Task: estimate the r2SCAN result for GaAlO3 (space group R3c).
Answer: bulk modulus 245 GPa

Task: estimate the HSE06 result for a (0001)-oriented Sc₃Zr surface (space group P6₃/mmc, hexagonal) (10.1 Å thick film).
Answer: work function 3.70 eV

Task: estimate the PBEsol+DMFT result for ScAg2CoF7 (space group Imma) (remark: not the ground state).
Answer: largest lasting moment of a d shell in the paramagnet 2.919 μB and largest instantaneous moment of a d shell 2.933 μB

Q: What does HSE06 give for Mg3Y3Au2Cu (space group P31m)?
A: The density of states within about 0.4 eV of the Fermi level is 0.655 states/eV per atom.

Task: estimate the rVV10 result for Bi on the Sb site (BiSb) in SbAsS₃ (space group Pnma, orthorhombic) (substituted fraction x = 1/8).
Answer: substitution energy -0.25 eV

Q: What does vdW-DF-cx give for In on the Zn site (InZn) (site 3 of 3) in MgCu₄Zn₃ (space group P4/mmm, tetragonal) (substituted fraction x = 1/12)?
A: The density of states within about 0.4 eV of the Fermi level is 0.253 states/eV per atom.

Q: What does optB86b-vdW+U give for a neutral vacancy on the S sublattice (VS) in Mn₂SCl₂ (space group C2/m, monoclinic) (30-atom supercell)?
A: The net spin moment of the cell is 0.000 μB and the largest spin moment on one atom is 4.585 μB.

Q: What does r2SCAN give for a (001)-oriented SrCu₂In₅ surface (space group C2/m, monoclinic) (4.0 Å thick film)?
A: The density of states within about 0.2 eV of the Fermi level is 0.855 states/eV per atom.